According to WC, tetragonal TiO2 (titanium dioxide) (#137) has a calculated band gap of 2.41 eV. Measurements on TiO2 (phase not stated) find a band gap of 3.2 eV (pure).